Simulation summary

[HSE] Zn2CdMg2PbSe6 [#8]: formation enthalpy = -0.92 eV per atom
[PET-OMat-S (machine-learned potential)] Sc4Au4Sn3Ge [P-43m]: formation enthalpy = -0.74 eV per atom
[GGA-PBEsol] Sr2TiGaN [P4/mmm]: formation enthalpy = -0.54 eV per atom
[MACE-MPA-0 (machine-learned potential)] GaAuPdHf [#216]: formation enthalpy = -0.57 eV per atom
[GGA-PBEsol] NbMoCo2 [Cmmm]: formation enthalpy = -0.03 eV per atom
[GGA-PBEsol] Sn2AgNi2Pd [#65]: formation enthalpy = -0.15 eV per atom
[HSE06+D3(BJ)] SnSSe [#164]: formation enthalpy = -0.52 eV per atom
[r²SCAN+rVV10] PdPtNi2 [#123] (remark: doubtful: it includes the strain energy of another functional's geometry): formation enthalpy = -0.05 eV per atom
[rSCAN] Ru2PtAl3 [Cmmm] (remark: doubtful: it includes the strain energy of another functional's geometry): formation enthalpy = -0.95 eV per atom
[SevenNet-0 (machine-learned potential)] KRb3Br4F4 [#38]: formation enthalpy = -1.87 eV per atom
[LDA] AlLuIn2Se2S4 [#1] (remark: doubtful: it includes the strain energy of another functional's geometry): formation enthalpy = -1.03 eV per atom
[rev-vdW-DF2] Sr2HfSe4 [Pbam] (remark: doubtful: it includes the strain energy of another functional's geometry): formation enthalpy = -1.78 eV per atom